First-principles data

compound & symmetry & system & method & remark & result \\
\hline
tetragonal Ti$_{3}$Ta$_{2}$NbRu$_{6}$ & I4/mmm, #139 & neutral missing Ti atom (V$_{Ti}$) (site 1 of 2), 24-atom supercell & DFT (r2SCAN) & - & avg. 1NN radial relaxation around the defect (+ outward, − inward) 0.000 angstrom; largest atomic shift in the host crystal 0.080 angstrom \\
hexagonal Y$_{3}$CuSiS$_{7}$ & P6$_{3}$, #173 & Sb substituting for S (Sb$_{S}$) (site 2 of 3), sublattice concentration 1/14 & DFT-PBEsol & doubtful & net magnetic moment of the simulation cell (spin only) 0.377 Bohr magnetons; highest spin magnetic moment among all atomic sites 0.072 Bohr magnetons \\